First-principles data

[rev-vdW-DF2] Hf(MeCp)(NH) adsorbed on Hf/N-terminated HfN(100): smallest bond length between Hf of the adsorbate and N of the surface = 2.12 Å, nearest-neighbor distance from adsorbate Hf to surface Hf = 3.07 Å, smallest bond length between N of the adsorbate and Hf of the surface = 2.11 Å, maximum Hf-C bond length within the adsorbate = 2.56 Å, longest carbon-carbon bond length in the adsorbate = 1.50 Å, Hf-N bond length of the adsorbed species = 2.01 Å
[rev-vdW-DF2] HfI₄ adsorbed on a bare TiN(100) slab, 0.86 intact molecules per nm²: shortest Hf_ads–N_surf bond distance = 2.06 Å